Calculated properties

orthorhombic nickel(II) metavanadate (NiV₂O₆) [Amm2], (010) slab, slab thickness = 10.7 Å / HSE06 / maximum local spin moment: 1.724 Bohr magnetons
triclinic CuF₁₂V₂ [P1̄], atomically thin sheet, 2-layer-thick film / r2SCAN+D3(BJ) / maximum local spin moment: 0.794 Bohr magnetons